{"formula": "tetragonal BTO", "sg": "P4mm, tetragonal", "case": "Sn substituting for Ti", "xc": "DFT (r2SCAN)", "remark": "the perfect host is probably unstable at 0 K", "Q_Bader(Sn), q = 0 [e]": 2.56}